Calculated properties

orthorhombic InPbBr3 (Cmcm, No. 63) was studied in HSE06 with spin-orbit coupling, where its energy gap E_g from the HSE06 hybrid functional with spin–orbit interaction equals 2.16 eV, its spin splitting at the top of the valence band with the HSE06 hybrid functional equals 0.000 meV, its HSE06 valence-band-edge Rashba constant equals 0.00 eV Å, its spin splitting at the bottom of the conduction band with the HSE06 hybrid functional equals 0.000 meV, its Rashba parameter at the conduction band minimum (HSE06) equals 0.00 eV Å and its valley splitting energy at the top of the valence band with the HSE06 hybrid functional equals 0.000 meV.
orthorhombic TiS2 (Immm, No. 71) was studied in DFT-PBE, where its calculated density equals 3.85 g cm⁻³, its energy relative to competing phases equals 152 meV/atom, its cohesive energy per atom equals 4.95 eV atom⁻¹ and its density of states at the Fermi level equals 0.30 per eV per atom. When TiS2 (P-3m1) is measured, the density is 3.24 g/cm³ and the cohesive energy is 4.94 eV per atom (heats of formation).